cubic perovskite lead metastannate / DFT-PBEsol / lowest q = 0 optical phonon frequency ν_opt (minus sign if imaginary): -114.9 cm-1
IrCu₃Al₈ (space group C222) / PET-OMAD-S (machine-learned potential) / lowest q = 0 optical phonon frequency ν_opt (minus sign if imaginary): 59.86 cm-1
zinc telluride (ZnTe) (space group P6₂22) / Stillinger-Weber (force field) (remark: doubtful: it relaxed to a cell whose proportions differ from the given one's by over 8%) / lowest q = 0 optical phonon frequency ν_opt (minus sign if imaginary): 58.44 cm-1
barium hexaboride (BaB₆) (space group Pm3̄m), -3.6% biaxial strain in (110), no Poisson relaxation / DFT-PBEsol / lowest q = 0 optical phonon frequency ν_opt (minus sign if imaginary): 192.5 cm-1